Computed values

tetragonal Ta₂MnCo₉ (P4/mmm, tetragonal) by r²SCAN => states at the Fermi level 0.71 per eV per atom
monoclinic Fe₃Pt₄Cu₂ (C2/m, monoclinic) by r²SCAN => states at the Fermi level 0.39 per eV per atom
hexagonal La₅Al₅Sn (P6̄m2, hexagonal) by r²SCAN => states at the Fermi level 0.74 per eV per atom
La2YHfAs4 (P2/m) by r²SCAN+rVV10 => states at the Fermi level 0.23 per eV per atom